DFT results

With r²SCAN+rVV10 on rev-vdW-DF2 geometries, we obtain for an ordered monolayer of the phosphonic acid C11H23O3P (R-PO(OH)2 → RPO3H* + ½ H2, R = undec-10-enyl) on pristine Cu(111) (Γ = 4.55 molecules nm⁻², 1/cell) (remark: not checked against measurements) a per-molecule reaction energy ΔEr (from the uncoated surface and gaseous reactant, ΔEr < 0 favorable) of -2.43 eV and a work function of the bare surface of 4.94 eV.
With r²SCAN+rVV10 on rev-vdW-DF2 geometries, we obtain for an ordered monolayer of the carboxylic acid C11H5F17O2 (R-COOH → RCOO* + H*, R = 1H,1H,2H,2H-perfluorodecyl, H* on a surface anion) on pristine (0001) face of the α polymorph of Al2O3 (Γ = 2.56 molecules nm⁻², 1/cell) (remark: not checked against measurements) a per-molecule reaction energy ΔEr (from the uncoated surface and gaseous reactant, ΔEr < 0 favorable) of -3.19 eV.
With optB88-vdW on rev-vdW-DF2 geometries, we obtain for an ordered monolayer of the phosphonic acid C18H39O3P (R-PO(OH)2 → RPO3H* + H*, R = octadecyl, H* on a surface anion) on (001) face of bare monoclinic HfO2 (Γ = 3.79 molecules nm⁻², 1/cell) (remark: not checked against measurements) a per-molecule reaction energy ΔEr (from the uncoated surface and gaseous reactant, ΔEr < 0 favorable) of -5.62 eV.
With BEEF-vdW on rev-vdW-DF2 geometries, we obtain for an ordered monolayer of the carboxylic acid C13H23F3O2 (R-COOH → RCOO* + ½ H2, R = 12,12,12-trifluorododecyl) on pristine Mo(110) (Γ = 4.09 molecules nm⁻², 2/cell) (remark: not checked against measurements; a carboxylate has bent over, and binds through its carbon too) a per-molecule reaction energy ΔEr (from the uncoated surface and gaseous reactant, ΔEr < 0 favorable) of -2.54 eV.
With optB88-vdW on rev-vdW-DF2 geometries, we obtain for an ordered monolayer of the thiol C18H38S (R-SH → RS* + H*, R = octadecyl, H* on a surface anion) on bare rutile TiO2(110) (Γ = 3.49 molecules nm⁻², 2/cell) (remark: not checked against measurements; sensitive to the slab's thickness; protons moved, so the layer isn't quite the equation's product) a per-molecule reaction energy ΔEr (from the uncoated surface and gaseous reactant, ΔEr < 0 favorable) of -3.03 eV.
With optB88-vdW on rev-vdW-DF2 geometries, we obtain for an ordered monolayer of the alkyne C6H10 (R-C≡CH → RCC* + ½ H2, R = butyl) on pristine Ru(0001) (Γ = 4.54 molecules nm⁻², 2/cell) (remark: not checked against measurements) a per-molecule reaction energy ΔEr (from the uncoated surface and gaseous reactant, ΔEr < 0 favorable) of -2.65 eV.
With r²SCAN+rVV10 on rev-vdW-DF2 geometries, we obtain for an ordered monolayer of the alcohol C18H38O (R-OH → RO* + H*, R = octadecyl, H* on a surface anion) on uncoated Cu2O(111) substrate (Γ = 3.23 molecules nm⁻², 1/cell) (remark: not checked against measurements; a non-stoichiometric surface may be more stable; protons moved, so the layer isn't quite the equation's product; includes a rearrangement of the surface) a per-molecule reaction energy ΔEr (from the uncoated surface and gaseous reactant, ΔEr < 0 favorable) of -2.61 eV.
With BEEF-vdW on rev-vdW-DF2 geometries, we obtain for an ordered monolayer of the phosphonic acid C8H19O3P (R-PO(OH)2 → RPO3H* + ½ H2, R = octyl) on uncoated TiN(100) substrate (Γ = 3.2 molecules nm⁻², 2/cell) (remark: not checked against measurements) a per-molecule reaction energy ΔEr (from the uncoated surface and gaseous reactant, ΔEr < 0 favorable) of -3.11 eV and a work function of the bare surface of 3.14 eV.
Calculations on an ordered monolayer of the thiol C12H10S (R-SH → RS* + ½ H2, R = biphenyl-4-yl) on pristine W(110) (Γ = 4.04 molecules nm⁻², 2/cell) with r²SCAN+rVV10 on rev-vdW-DF2 geometries (remark: not checked against measurements) yield a per-molecule reaction energy ΔEr (from the uncoated surface and gaseous reactant, ΔEr < 0 favorable) of -3.29 eV and a work function of the bare surface of 5.02 eV.
Calculations on an ordered monolayer of the aminosilane C6H17NSi (O-H* + R-SiMe2(NMe2) → O-SiMe2R* + HNMe2, R = ethyl) on (0001) plane of low quartz (α-SiO2) with a silanol number of 9.7 OH/nm² (all geminal) (Γ = 1.95 molecules nm⁻², 2/cell) with BEEF-vdW on rev-vdW-DF2 geometries (remark: not checked against measurements) yield a per-molecule reaction energy ΔEr (from the uncoated surface and gaseous reactant, ΔEr < 0 favorable) of -0.77 eV.
With optB88-vdW on rev-vdW-DF2 geometries, we obtain for an ordered monolayer of the carboxylic acid C5H10O2 (R-COOH → RCOO* + ½ H2, R = butyl) on pristine Au(111) (Γ = 4.58 molecules nm⁻², 1/cell) (remark: not checked against measurements; without the herringbone reconstruction) a per-molecule reaction energy ΔEr (from the uncoated surface and gaseous reactant, ΔEr < 0 favorable) of -0.21 eV.